DFT results

Q: What does DFT-HSE06 give for Ni$_{3}$In$_{2}$Bi in P6/mmm?
A: The density of states within about 0.2 eV of the Fermi level is 0.422 states/eV per atom.

Q: What does SevenNet-0 (machine-learned potential) give for RbK2ReO4 in I-4?
A: The volume is 20.8 Å³/atom.

Q: What does DFT (LDA) give for Pt$_{3}$Ni$_{2}$ in C2/m?
A: The density of states within about 0.2 eV of the Fermi level is 1.802 states/eV per atom, the spin polarisation near the Fermi level is -26.15 % and the largest spin moment on one atom is 0.558 μB.

Task: estimate the DFT (LDA) result for VTe2 in P-6m2 (+2% biaxial strain in the (0001) plane).
Answer: largest spin moment on one atom 1.098 μB

Task: estimate the DFT-HSE06 result for CsRbPtC$_{2}$ in P3m1.
Answer: lattice constant a 5.581 Å, lattice constant c 5.225 Å, density 5.154 g/cm³, mean distance to the nearest neighbour 2.207 Å and mean distance from Rb to its 9 nearest neighbours 3.499 Å

Task: estimate the vdW-DF-cx result for TaCu$_{3}$ in P4/mmm (remark: doubtful: it includes the strain energy of another functional's geometry).
Answer: formation energy 0.38 eV/atom

Q: What does DFT-r2SCAN give for LaAl4AgS8 in R3m?
A: The formation energy is -1.34 eV/atom.

Task: estimate the DFT-HSE06 result for Zn4SSe2Te in Pmm2 (+3.6% shear strain between [100] and [010]).
Answer: mean distance to the nearest neighbour 2.463 Å, shortest distance from Te to its first shell of neighbours 2.609 Å and longest distance from Te to its first shell of neighbours 2.611 Å

Q: What does DFT-PBEsol give for IrTiCu6 in P4/mmm?
A: The volume is 12.4 Å³/atom.

Task: estimate the DFT-HSE06 result for Ca2AlNbO6 in I4/m (on the lattice of Sr2AlNbO6).
Answer: calculated band gap 4.78 eV

Q: What does r²SCAN+rVV10+SOC give for MgTlBiCl6 in P312 (+1.2% biaxial strain in the (11-20) plane)?
A: The volume is 30.1 Å³/atom.

Task: estimate the DFT-r2SCAN result for Ru8Ga in I4/mmm (on the lattice of Cu8Ga).
Answer: lowest optical phonon at the zone centre (negative if imaginary) 188.4 cm⁻¹

Task: estimate the r²SCAN+D3(BJ) result for N (nitrogen) in C222$_{1}$ (2 GPa) (remark: doubtful: two programs disagree under rVV10).
Answer: volume 16.2 Å³/atom

Q: What does DFT (LDA) give for Ge$_{5}$SiN$_{8}$ in F$\bar{4}$3m?
A: The hole mass (harmonic mean over directions) is 0.693 m_e.

Task: estimate the DFT-r2SCAN result for TiV$_{2}$TaC$_{4}$ in R3m.
Answer: lattice constant a 3.034 Å, lattice constant c 29.46 Å, density 8.033 g/cm³ and mean distance to the nearest neighbour 2.128 Å

Q: What does DFT-PBEsol give for La$_{5}$YAu$_{4}$Ga$_{2}$ in I4mm (remark: without LO-TO splitting)?
A: The highest zone-center phonon frequency is 161 cm-1.

Q: What does DFT-PBEsol give for RuCoNiAl$_{3}$ in P4mm?
A: The elastic constant C33 is 336.1 GPa, the elastic constant C44 is 127.3 GPa, the Drude plasma energy (mean over directions) is 4.066 eV, the Drude plasma energy (in the basal plane) is 4.363 eV, the resistivity times mean free path, ρλ (mean over directions) is 15.60 10⁻¹⁶ Ω m² and the resistivity times mean free path, ρλ (in the basal plane) is 13.01 10⁻¹⁶ Ω m².

Q: What does r²SCAN+D3(BJ)-ATM give for FrCsAgGaF$_{6}$ in F$\bar{4}$3m?
A: The volume is 17.1 Å³/atom.

Q: What does PET-OMAD-S (machine-learned potential) give for Zr$_{3}$Li$_{3}$Cu$_{2}$ in P$\bar{6}$2m (remark: without LO-TO splitting)?
A: The highest zone-center phonon frequency is 364 cm-1.

Task: estimate the DFT-r2SCAN result for NaLa2TaO6 in P21/c (+0.75% shear strain between [010] and [100]) (remark: without LO-TO splitting).
Answer: highest zone-center phonon frequency 738 cm-1

Task: estimate the rSCAN result for ScTi$_{2}$N$_{3}$ in Immm.
Answer: density of states within about 0.2 eV of the Fermi level 0.347 states/eV per atom

Q: What does DFT-PBEsol give for Zr2In in I4/mmm?
A: The lowest optical phonon at the zone centre (negative if imaginary) is 107.1 cm⁻¹, the resistivity from phonons at 300 K (in the basal plane) is 29.86 μΩ cm, the resistivity from phonons at 300 K (along c) is 38.20 μΩ cm, the electron-phonon coupling constant λ is 0.623 and the electrons' mean free path at 300 K is 3.736 nm.

Task: estimate the PBEsol+DMFT result for CsCl-type CoGa.
Answer: largest lasting moment of a d shell in the paramagnet 0.210 μB, largest instantaneous moment of a d shell 1.371 μB and mass enhancement of the quasiparticles 1.482

Q: What does DFT-PBEsol give for AlAu in P-3m1 (2 + 2 superlattice)?
A: The resistivity times mean free path, ρλ (along c) is 15.71 10⁻¹⁶ Ω m².

Q: What does DFT-PBEsol give for V5Si in Cmmm?
A: The volume is 12.8 Å³/atom.

Task: estimate the DFT-r2SCAN result for ZnIn$_{2}$GeO$_{6}$ in R$\bar{3}$ (cell parameters taken from ZnIn$_{2}$SiO$_{6}$).
Answer: mean distance to the nearest neighbour 1.924 Å and mean distance from the Ge site to its 6 nearest neighbours 1.868 Å

Task: estimate the DFT (LDA) result for LaAl$_{3}$ (lanthanum trialuminide) in R$\bar{3}$m (remark: doubtful: it includes the strain energy of another functional's geometry).
Answer: energy relative to the P63/mmc structure 57.61 meV/atom

Task: estimate the DFT-HSE06 result for Ti$_{2}$As in P4/nmm.
Answer: volume 15.7 Å³/atom

Q: What does vdW-DF3-opt1 give for YZrCo3Al in R3m?
A: The density of states within about 0.4 eV of the Fermi level is 0.990 states/eV per atom and the energy of mixing from Zr2Co3Al and Y2Co3Al in the R-3m structure is 28.92 meV/atom.

Q: What does PET-OMAD-S (machine-learned potential) give for BaRh$_{2}$In in R$\bar{3}$m?
A: The volume is 25.2 Å³/atom.

Task: estimate the SevenNet-l3i5 (machine-learned potential) result for CdZn$_{3}$O$_{4}$ in R3m (ε$_{biax}$ = -1.6% in the (11$\bar{2}$0) plane).
Answer: volume 13.3 Å³/atom

Q: What does DFT-r2SCAN give for SrRu$_{2}$O$_{6}$ in P$\bar{3}$1m (ε$_{biax}$ = -3% in the (0001) plane)?
A: The volume is 13.4 Å³/atom.